Calculated properties

compound; space group; functional; bulk modulus [GPa]
Cd8SeSTe6; Pm; Stillinger-Weber (force field); 46
Ca2MgO3; P-3m1; rigid-ion Morse (force field); 130
YCu4Zn2; I4/mmm; PET-MAD-S 1.6 (machine-learned potential); 100
antiperovskite Sr3SnO; -; MACE-MPA-0 (machine-learned potential); 46
Ca2GeTe3; Immm; DFT (PBEsol); 44
CoPd4Ni3; P3m1; r2SCAN meta-GGA; 186
Ba4Cu8Te3Se5; Pm; MACE-MPA-0 (machine-learned potential); 49
Rb2TeSe2; Cmc21; r2SCAN meta-GGA; 16